DFT results

When the (010) orthorhombic PdNiTe surface (Pnma) (5.6 Å film) is calculated with HSE06, the density of states N(E) averaged over approximately EF ± 0.2 eV is 0.361 states/eV per atom.

We ran SOGGA on rhombohedral InGa3Al3N7 (R3m) and found that its computed widest band gap in the vicinity of the Fermi level is 1.036 eV and its computed energy of the lowest unoccupied state relative to the highest occupied state is 1.036 eV.